DFT (r2SCAN) gives the Ca-Pd-Zn compound Ca₂PdZn (space group #11) a magnetic moment of 0.00 μB/atom.
DFT (r2SCAN) predicts that the (022̄1) facet of Zr-Pd compound Zr₃Pd₄ (space group #148) has an electron work function of 3.67 eV.